compound  case  theory  remark  result
glassy Zn2SiO4  reaction Zn-O + H2O → Zn-OH + H-O of one molecule with one Zn-O bond, for one 1.93 Å bond chosen for a low-energy transition state, attacked Zn bonded to 4 O, leaving O bonded to 1 Si and 2 Zn at 107° and 117° to that bond  r²SCAN+rVV10  not checked against measurements; a learned potential made the glass; other bonds change too; the search is unsure in glasses with a metal  reactant complex energy with respect to the isolated molecule and the empty glass -1.11 eV
hydrogen interstitial (H_i) in amorphous Ga-Zn oxide with Ga:Zn = 1:5  N = 150 atoms, sample 6, EF − E_CBM = 0, with respect to ½H2  DD-PBE0  a learned potential made the glass; not checked against measurements; includes a lasting rearrangement of the glass  formation energy of the charge -1 defect at its most stable site as an OH group with two electrons trapped alongside 0.07 eV
short-circuited Mo(110)/wurtzite AlN(0001)/Mo(110) capacitor  tFE = 6 cation layers, Mo (bcc) strained to the FE, abrupt interfaces, single domain  LDA on r²SCAN+rVV10 geometries  the same calculation in HSE06 missed its lab check; the film is so thin that its interfaces distort its middle  electron injection barrier at the electrode from which the polarization points away 1.95 eV; n-type Schottky barrier with polarisation pointing towards the interface 2.54 eV; hole SBH at the interface on the tail side of the polarization vector 2.40 eV; hole barrier Φh at the interface with positive bound polarization charge 1.80 eV
CHC adsorbed on CH3C-precovered Ir(111) with 4.8 CH3C per nm²  1.03 nm² of surface per periodic cell  optB88-vdW//rev-vdW-DF2  the same calculation in rev-vdW-DF2 missed its lab check on clean surfaces  formation energy referenced to gas-phase CH4 and H2 3.11 eV; E_ads − E_ads(clean surface), positive if weaker 0.49 eV
bare TiN(100) versus amorphous SiO2 with 4.1 OH per nm²  initial uptake of MoOCl4 after the inhibitor trimethoxy(propyl)silane (100 Pa; a full layer wherever it stays), under 10 Pa of precursor  transition-state theory on optB88-vdW//r²SCAN+rVV10 (no better than guessing on published processes)  r2SCAN+rVV10 missed its lab check on sticking probabilities; first steps on ideal surfaces, not a film's selectivity; one patch of a glass that a learned potential made; the slab has a lower form; this approach missed its lab check on selectivity; uptake on TiN(100) may be too high  lg of the uptake rate on TiN(100) relative to that on SiO2, at 250 °C 17.4; lg of the uptake rate on TiN(100) relative to that on SiO2, at 400 °C 14.6; lg of the uptake rate on TiN(100) relative to that on SiO2, at 550 °C 2.4
dissociative electron attachment to gas-phase Co(SiH3)(CO)2 producing Co(SiH3)(CO)⁻ and CO  -  ωB97M-V//ωB97X-D3(BJ)  not checked against measurements; a ground state's spin is unsure; spin-contaminated  thermochemical threshold at 0 K -0.60 eV
β-Si3N4(0001) surface terminated with 6.0 NH2 and 6.0 NH per nm²  band of the bend of CH bonded to two C and Hf (the 4th highest in wavenumber of 5 such; 5 modes per cell) at the reacting site after the step N-H* + Hf(MeCp)2Me(OMe) → N-Hf(MeCp)2(OMe)* + CH4, cell covering 1.5 square nanometres  PBEsol  not checked against measurements; the product may have lower forms  IIR per cell (E ⊥ surface) 26 km/mol
Be/O co-substituted wurtzite Al0.67Sc0.33N (8.33% of cation sites Be, 8.33% of anion sites O)  fully relaxed, single Al28Sc16Be4N44O4 SQS, single domain  r²SCAN+rVV10  this method missed its lab check; uncertain, as one strain is very soft  piezoelectric strain constant d31 -7.5 pm/V; piezoelectric strain constant d15 -2.0 pm/V